DFT results

hexagonal La2O3, Zr_La–N_O center, charge +3, spin 1/2, on the O site with 4 La at a mean 2.39 Å, about C1 symmetry, nucleus: La with 6 O at 2.33 to 2.74 Å and 1 N at 2.57 Å, 2.57 Å from the atom with the most spin
functional: HSE06
remark: the isotropic part lacks core polarization
principal ¹³⁹La hyperfine value (smallest in size): -6.56 MHz
principal ¹³⁹La hyperfine value (middle in size): -10.6 MHz
principal ¹³⁹La hyperfine value (largest in size): -11.8 MHz